DFT (r2SCAN) run on low-density amorphous InGaZnO4 (5.24 g/cm³), Ga atom (bonded to 5 O; 3.92 Å from the defect) at interstitial H (charge -1; as H on metal; nearest metals Zn at 1.7 Å, Zn at 1.8 Å, In at 3.1 Å, In at 3.4 Å and Zn at 3.7 Å) (remark: not checked against measurements; a learned potential made the glass; the structure isn't a minimum in HSE06; usually not the lowest form at this charge; includes a lasting rearrangement of the glass; without the cell's charged background, about 0.2 eV higher per unit of positive charge; with the core hole its sign may differ) finished: initial-state ΔBE(Ga 1s) vs. the Ga mean in the defect-free film = 0.01 eV, ΔEB(Ga 1s, initial state) with respect to the same site in the defect-free cell = 0.12 eV